Calculated properties

C15 CaAl<sub>2</sub> | PBEsol+D3 | DOS within ~0.2 eV of E<sub>F</sub>: 0.449 states/eV per atom
Sr2HgCrS4 in P4/mmm, +3% shear strain between [001] and [100] | PBEsol (remark: doubtful) | effective mass of electrons: 0.53 m_e
fcc Pd | GFN1-xTB (tight binding) | energy relative to hcp: -11.10 meV per atom
ordered In<sub>0.5</sub>Al<sub>0.5</sub>P<sub>0.5</sub>As<sub>0.5</sub> in P3m1 | TPSS | mean atomic volume: 25 A^3/atom
NaCuBr<sub>2</sub> in P4/mmm | LDA | K<sub>0</sub>: 47 GPa
FeNiB<sub>2</sub> in Amm2, uniaxial strain ε = +1.5% along [100] | PET-OMat-S (machine-learned potential) | mean atomic volume: 8 A^3/atom
ordered Ga<sub>0.5</sub>Al<sub>0.5</sub>P in P3m1, pressurized to 1 GPa | PBE (remark: without LO-TO splitting) | maximum zone-center phonon frequency (no LO-TO splitting): 432 cm⁻¹
rock-salt SnP in Fm-3m, +1.5% uniaxial strain along [001] | PBE+D3(BJ) (remark: without LO-TO splitting) | maximum zone-center phonon frequency (no LO-TO splitting): 147 cm⁻¹
Ti<sub>7</sub>NiSi<sub>8</sub> in Pm | r2SCAN | DOS within ~0.4 eV of E<sub>F</sub>: 0.525 states/eV per atom
Rb<sub>3</sub>GdCl<sub>6</sub> in Fm-3m | PBE+U | maximum atom-resolved spin moment: 6.850 μ_B
ordered NbMoS<sub>2.5</sub>Se<sub>1.5</sub> in P3m1, ε<sub>biax</sub> = +2.4% in the (0001) plane | LDA (remark: doubtful) | DOS within ~0.4 eV of E<sub>F</sub>: 0.397 states/eV per atom
Ru<sub>2</sub>IrNi in P-6m2 | r²SCAN+rVV10 | DOS within ~0.2 eV of E<sub>F</sub>: 0.983 states/eV per atom